a-InGaZnO (In:Ga:Zn = 2:1:2), O atom (bonded to 1 In and 2 Zn; 3.00 Å from the defect) at interstitial H (charge -1; as a hydroxyl; nearest metals Zn at 2.4 Å, Zn at 2.4 Å, Zn at 2.6 Å, In at 2.9 Å and In at 3.0 Å) by LAK on r2SCAN geometries (remark: such values missed their lab check; a learned potential made the glass; it may ionize in a larger cell; metals trap two of the electrons, and in HSE06 such forms are almost never as stable as charge +1; includes a lasting rearrangement of the glass) -> oxygen-17 quadrupolar coupling C_Q 4.54 MHz